Simulation summary

orthorhombic Rb$_{2}$Co$_{2}$NiS$_{4}$ in Fmmm, neutral cobalt vacancy, 36-atom cell, from the pure elements by vdW-DF2 (remark: doubtful: it includes the strain energy of another functional's geometry) -> ΔE$_{f}$ 1.04 eV
orthorhombic PtTe$_{5}$ in Cmmm by DFT (r2SCAN) -> cell length a 4.039 Å, b-axis length 15.39 Å, c 6.080 Å, crystal density 7.321 g cm⁻³, mean NN distance 2.840 Å, minimum interatomic distance 2.682 Å
monoclinic Ga$_{6}$NP$_{2}$As$_{3}$ in Pm, substitutional carbon on the nitrogen site, 1 in 4 by r2SCAN+rVV10 -> substitutional energy 1.65 eV
SnPd7Te8 in P2/m, middle pair by HSEsol -> N(E) within ~0.4 eV of E$_{F}$ 0.442 states/eV per atom
Ru4Ir4Ni in I4/mmm by DFT (LDA) -> N(E) within ~0.2 eV of E$_{F}$ 0.884 states/eV per atom
(10-10) hexagonal Mg$_{3}$RuPd$_{2}$Sn$_{3}$ surface in P-62m, 6.6 Å film by PET-MAD-S 1.6 (machine-learned potential) -> surface energy per unit area 1.18 J/m^2
BaSrCuGe, (11-20) slab, about 9 Å thick (on the ordered crystal's own axes) by SOGGA -> work function φ 2.62 eV
RbSiH3 in P21/m, neutral H vacancy (site 1 of 2), 30-atom cell by hybrid DFT (HSE06) -> computed max. energy gap near E$_{F}$ 1.924 eV, computed E$_{LUMO}$ − E$_{HOMO}$ 1.924 eV, total spin moment m$_{s}$ of the cell 1 μ_B, highest spin moment of any atom 0.080 μ_B
(100) orthorhombic tricobalt boride surface in Pnma, 5.1 Å film by PBEsol+DMFT -> largest long-lived d-shell local moment in the paramagnetic state 1.327 μ_B, instantaneous d-shell moment (maximum over sites) 1.772 μ_B, quasiparticle mass enhancement 2.771
TiCu2 in P6/mmm by optB86b-vdW (remark: doubtful: it includes the strain energy of another functional's geometry) -> heat of formation -0.12 eV per atom
(010) monoclinic SrYAuSe$_{3}$ surface in P2$_{1}$/m, 10.2 Å film by HSE12 -> computed E$_{g}$ (direct) 2.440 eV
orthorhombic Mn$_{12}$W$_{2}$CrFe in Imm2 by DFT (r2SCAN) (remark: doubtful) -> N(E) within ~0.4 eV of E$_{F}$ 0.819 states/eV per atom, near-E$_{F}$ spin polarization 18.33 %, highest spin moment of any atom 3.620 μ_B
hexagonal LaZnSi in P6$_{3}$/mmc, neutral silicon interstitial, 36-atom cell, from the pure elements by DFT-PBEsol -> ΔE$_{f}$ 0.57 eV
Li2CdSiO4 in Pmn21, B substituting for Si, 1 in 4 by SOGGA -> total spin moment m$_{s}$ of the cell 1 μ_B, highest spin moment of any atom 0.222 μ_B
(100) tetragonal SrMgPdGe$_{2}$ surface in I-4m2, 8.6 Å film by SCAN+rVV10 -> work function φ 3.56 eV
(010) baddeleyite-type titanium(IV) oxide surface in P2$_{1}$/c, 7.3 Å film by DFT (LDA) (remark: doubtful: it includes the strain energy of another functional's geometry) -> surface energy per unit area 2.34 J/m^2; vs expt.: TiO2 (rutile, P42/mnm): mean surface energy = 2.2 J/m² (anhydrous surface)